Calculated properties

The reaction O-H* + MoO2Cl2 → O-MoO2Cl* + HCl at a full inhibitor layer of (diethylamino)trimethylsilane (bound by SiMe3(NEt2) + H* → SiC3H9* + C4H11N; 2.8 per nm²) on a-SiO2 with an OH site density of 4.1 sites/nm² (supercell area 1.45 nm², p_gas = 10 Pa) was studied in transition-state theory on HSE06-D3(BJ)//r2SCAN+rVV10 (remark: not checked against measurements; one patch of a glass that a learned potential made; the slab has a lower form; with estimated vibrations), where its kB T² d ln k/dT for the reaction from the adsorbed state at 400 °C equals 1.18 eV, its lg(k/s⁻¹) for the reaction starting from the adsorbed state, 400 °C equals 2.6, its log10 of the reverse rate constant in s⁻¹ at 400 °C equals 7.5 and its log10 of the reaction probability at 400 °C equals -10.3.